triclinic ordered ReSe0.5Te1.5 (P-1), sheet, 1 layer; r²SCAN+rVV10; valence band maximum below the vacuum level: 5.0 eV
orthorhombic Al1 Sr2 Zn7 (C222), Ca on the Sr site, 1 in 6; PBEsol; a-axis lattice constant: 5.998 angstrom; lattice parameter b: 6.030 angstrom; c: 10.72 angstrom; mean dopant-site bond length (CN = 16): 3.317 angstrom; per-atom volume change ΔV/V0: -1.160 %
tetragonal Ca4 Fe1 O5 (I4/m), (100) slab, 3.7 Å film; r2SCAN; valence band maximum below the vacuum level: 3.2 eV
orthorhombic Ga1 In1 Mo2 O8 (Imm2); PBEsol+DMFT; largest persistent d-electron local moment in the paramagnet: 1.377 μB; instantaneous d-shell moment (maximum over sites): 1.962 μB